DFT results

amorphous InGaZnO4 with 6.9 OH groups/nm², surface In atom (bonded to 4 O, and to F of the adsorbate; 1.4 Å below the adsorbate-free surface's top heavy atom) beside intact adsorbed SiF4, adsorbed at a surface density of 0.86 × 10¹⁴ per cm² / r2SCAN ΔSCF on r2SCAN+rVV10 geometries (remark: its lab check passed, but had no case like this; one small patch, and a learned potential made the glass; the surface is metastable, as it has a lower form; its calibration, in a metal, may not carry over; a bond of the surface opens) / In 3d5/2 BE (vs. E_vac of the adsorbate-free surface, one-point calibration to experiment) 450.09 eV